MACE-MPA-0 (machine-learned potential) predicts that rhombohedral TiCrN₂ (R3̄m) (under 4.5 GPa) has a V/N of 8.7 Å³/atom.
rev-vdW-DF2 gives trigonal GeBi₂Sb₂Te₇ (P3̄m1) (-1.5% uniaxial strain parallel to [112̄0]) (remark: doubtful: the gap is so narrow that the bands may be inverted) an electron band mass of 0.09 mₑ.
HSE06@PBE gives hexagonal Li₆PAs (P6̄m2) ((101̄0) biaxial strain, ε = +1.5%) a calculated smallest direct gap of 2.503 eV.
PBE predicts that monoclinic W₂Hf₂S₃Te₅ (Pm) has a DOS within ~0.4 eV of EF of 0.547 states/eV per atom.